DFT results

Within DFT-HSE06, triclinic Cd4AuAl(BF4)4F12 (P-1) is found to have a computed minimum direct band gap of 3.35 eV and a computed E_gap with SO coupling of 3.39 eV.